Calculated properties

| Formula | Space group | Theory | Modulus of rigidity [GPa] | Elastic modulus [GPa] |
|---|---|---|---|---|
| Na3Fe5O9 | No. 15 | r2SCAN+U | 38 | 101 |
| Ti5ON4 | No. 71 | r²SCAN | 174 | 432 |
| Pb4Bi2S7 | Cmcm | r2SCAN+rVV10 | 19 | 50 |
| Sr3P2 | C2/m | r2SCAN+rVV10 | 18 | 47 |
| Mg2Ga2S5 | No. 164 | r2SCAN+rVV10 | 27 | 68 |
| Th3Pt4Zn4 | No. 71 | r2SCAN+rVV10 | 23 | 65 |
| PaAl4 | Imma | r²SCAN | 60 | 149 |
| Hf3ZrN4 | P-6m2 | r²SCAN | 190 | 461 |